{"formula": "hcp Ti", "case": "r2SCAN-relaxed structure", "xc": "HSE06 + Boltzmann transport with a constant mean free path", "remark": "not checked against measurements; the lattice has imaginary phonons at 295 K in one or more functionals", "relative resistivity change in a transverse magnetic field (orbital effect, averaged over three axes, B times mean free path of 100 T nm) [%]": 0.23, "relative resistivity change in a transverse magnetic field (orbital effect, averaged over three axes, B times mean free path of 1000 T nm) [%]": 16, "longitudinal orbital magnetoresistance Δρ/ρ at Bℓ = 100 T nm, averaged over three axes [%]": 0.030, "longitudinal orbital magnetoresistance Δρ/ρ at Bℓ = 1000 T nm, averaged over three axes [%]": 1.0}
{"formula": "the gas-phase dissociation CoOI2 → CoI2 + O", "xc": "B2GP-PLYP-D3(BJ)//ωB97X-D3(BJ)", "remark": "not checked against measurements; a ground state's spin is unsure", "bond strength (BDE, 0 K) [eV]": 2.13}
{"formula": "hydroxylated monoclinic HfO2(-111), with 2.3 terminal OH and 2.3 bridging OH per nm²", "case": "reaction O-H* + AlMe2(OiPr) → O-AlMe(OiPr)* + CH4 (first ligand exchange), A_cell = 1.31 nm²", "xc": "r2SCAN+rVV10", "position of the slab's highest filled level on the vacuum scale prior to the reaction step [eV]": -7.02, "slab LUMO energy relative to vacuum before the reaction step [eV]": -2.18, "transition-state shift in the cell's outward dipole with respect to the surface before the reaction step [e Å]": 0.13}
{"formula": "gas-phase dissociative ionization e⁻ + Co(CO)(NO)(NCMe) → Co(CO)(NO)⁺ + MeCN + 2 e⁻", "case": "NCMe: acetonitrile", "xc": "B2GP-PLYP-D3(BJ)//ωB97X-D3(BJ)", "remark": "not checked against measurements", "reaction threshold energy from thermochemistry at 0 K [eV]": 8.39}
{"formula": "amorphous mixed oxide of indium, gallium and zinc in the atomic proportions 5:1:6", "case": "O atom (neighbours Zn at 1.98 Å (which has 4 O), In at 2.07 Å (4 O), Zn at 2.09 Å (4 O), Zn at 2.13 Å (4 O); 2.54 Å from the defect) at an O vacancy (charge +2; the missing O was bonded to 2 In and 2 Zn; nearest metals In at 2.5 Å, Zn at 2.6 Å, Zn at 2.6 Å, Zn at 2.6 Å and In at 2.7 Å), spectral broadening 1 eV, measured ZnO peak used as the energy calibration standard", "xc": "LAK with a full core hole on r2SCAN geometries", "remark": "such values missed their lab check; a learned potential made the glass", "oxygen K-edge photoabsorption onset (defined by σ reaching 0.25 Mb) [eV]": 530.74, "O K-edge XAS centroid (528–548 eV) [eV]": 538.56, "O K-edge XANES peak energy (peak 1 of 5) [eV]": 533.1, "energy of the 2nd of 5 peaks in the O K-edge XANES [eV]": 534.7, "O K-edge photoabsorption peak location (no. 3 of 5) [eV]": 537.4, "X-ray absorption peak energy E_p (O K edge, 4th of 5 peaks) [eV]": 539.3}
{"formula": "deposition of PtSi(s) from Pt(CH2CHCH2)2(g) and 1/3 Si3H8(g), releasing 2 CH3CHCH2(g) and 1/3 H2(g)", "xc": "CCSD(T) with measured sublimation enthalpies and rev-vdW-DF2's formation energy of the solid", "ΔH_r at 298 K [eV]": -3.63}
{"formula": "N2/NiSi(010) adsorption system, bare substrate, Pnma axes with b < a and b < c", "case": "coverage 0.89 × 10¹⁴ cm⁻², molecular state", "xc": "r2SCAN+rVV10", "remark": "the thin slab distorts; the surface is metastable, as it has a lower form", "adsorbate charge state from Bader charge analysis (net charge, electron gain negative) [e]": -0.17, "change in work function on adsorption (ΔΦ) [eV]": -0.07}
{"formula": "Σ3 (111)[1-10] symmetric tilt CSL boundary in CsCl-type IrAl with Al substituted by Ir", "case": "substituting on the most open Al site, one antisite atom per 0.62 nm²", "xc": "r²SCAN", "remark": "not checked against measurements", "ΔE_seg from a substitutional site in bulk IrAl (negative = attractive) [eV]": -1.39}
{"formula": "rutile SnO2", "sg": "P4_2/mnm, no. 136", "case": "Si_Sn defect, charge +1, spin 1/2, about C2v symmetry, nucleus: O with 1 Si at 2.13 Å and 2 Sn at 2.24 Å, with the most spin", "xc": "PBEsol on HSE06 geometries", "¹⁷O A_iso [MHz]": -19.0, "¹⁷O axial hyperfine parameter b with A∥ = a + 2b [MHz]": -70.6, "nuclear quadrupole coupling constant of ¹⁷O [MHz]": -3.11, "spin-up minus spin-down electron count in the atom's Voronoi cell [electrons]": 0.492}
{"formula": "a-InGaZnO4 at a low density of 4.75 g/cm³", "case": "O atom (bonded to 2 In and 1 Ga; 2.73 Å from the defect) at an O vacancy holding two H (charge 0; as two H on metals; the missing O was bonded to 2 In and 1 Ga; nearest metals Ga at 1.7 Å, In at 2.0 Å, In at 2.4 Å, Ga at 3.3 Å and Zn at 3.8 Å)", "xc": "HSE06 on r2SCAN geometries", "remark": "such values missed their lab check; a learned potential made the glass", "nuclear quadrupole coupling constant C_Q of ¹⁷O [MHz]": 5.79}
{"formula": "4H-SiC", "sg": "P63mc", "case": "As on Si's site next to interstitial N, 4H polytype, charge +1, spin 1/2, on the quasi-cubic site of Si, about C1 symmetry, nucleus: As with 4 C at 1.84 to 1.92 Å, part of the defect, 1.84 Å from the atom with the most spin", "xc": "PBEsol on HSE06 geometries", "⁷⁵As nuclear quadrupole coupling constant [MHz]": -39.8, "spin-up minus spin-down electron count in the atom's Voronoi cell [electrons]": 0.005}
{"formula": "the gas-phase dissociative electron attachment e⁻ + BH2(NMe2) → BH(NMe2) + H⁻", "xc": "PBE0-D3(BJ)//ωB97X-D3(BJ)", "remark": "not checked against measurements", "reaction threshold energy from thermochemistry at 0 K [eV]": 3.76}
{"formula": "gas-phase dissociative electron attachment e⁻ + InMe2(NSi2H6) → InMe2⁻ + NSi2H6", "xc": "ωB97M-V//ωB97X-D3(BJ)", "remark": "not checked against measurements", "reaction threshold energy from thermochemistry at 0 K [eV]": 2.48}
{"formula": "ionizing collision of an electron with a free MnO2Cl molecule producing MnOCl + O⁺ + 2e", "xc": "CCSD(T)//ωB97X-D3(BJ)", "remark": "not checked against measurements; a large triples correction; a ground state's spin is unsure; spin-contaminated", "reaction threshold energy from thermochemistry at 0 K [eV]": 17.66}
{"formula": "Ti(N(CH3)2)(NH3)Cp adsorbed on N/Ti-terminated TiN(100)", "xc": "rev-vdW-DF2", "nearest-neighbour Ti_ads–N_surf distance [angstrom]": 2.03, "minimum Ti-Ti bond length between adsorbate and surface [angstrom]": 2.92, "nearest-neighbour N_ads–Ti_surf distance [angstrom]": 2.22, "max. Ti-N bond length (adsorbate) [angstrom]": 2.34, "max. C-N bond length (adsorbate) [angstrom]": 1.47, "max. Ti-C bond length (adsorbate) [angstrom]": 2.40}
{"formula": "gas-phase dissociation TiCl4(PMe3) → TiCl3(PMe3) + Cl", "xc": "B2GP-PLYP-D3(BJ)//ωB97X-D3(BJ)", "remark": "not checked against measurements", "bond strength (BDE, 0 K) [eV]": 3.44}